We ran r2SCAN-D4//ωB97X-D3(BJ) on dissociative electron ionisation of an isolated NbCl2 molecule into NbCl⁺, atomic chlorine and 2 outgoing electrons (remark: not checked against measurements) and found that its reaction threshold energy from thermochemistry at 0 K is 12.30 eV. We ran PBEsol on Hf0.5Zr0.5O2:Sc (Pca2₁, 6.25% cation-site substitution, 1.56% of O sites vacant for charge balance) ((001) film, -3% biaxial strain, one Hf15Zr15Sc2O63 SQS) (remark: not checked against measurements) and found that its mean static dielectric constant at fixed strain is 22.2, its clamped out-of-plane dielectric constant of the film (static) is 24.8, its orientationally averaged ε_∞ is 5.30, its static k value along the long a-axis at fixed strain is 19.1, its static dielectric constant along b at fixed strain is 22.6 and its static dielectric constant parallel to the polarization axis c at constant strain is 24.8. When a substitutional Rh impurity at the Ga site in monoclinic gallia (charge-state-specific ground-state geometry) is calculated with r2SCAN (remark: one charge would lose its carrier to a band; not checked against measurements), the trap level E_t − E_v (+2/+1) is -0.07 eV, the rate of change with pressure of E_T − E_V for the (+2/+1) level is -3 meV/GPa and the pressure derivative of the (+2/+1) level depth below the conduction-band minimum is 48 meV/GPa. We ran B2GP-PLYP-D3(BJ)//ωB97X-D3(BJ) on the gas-phase electron-impact dissociative ionization CHFI + e⁻ → H⁺ + CFI + 2e⁻ (remark: not checked against measurements) and found that its reaction threshold energy from thermochemistry at 0 K is 16.97 eV.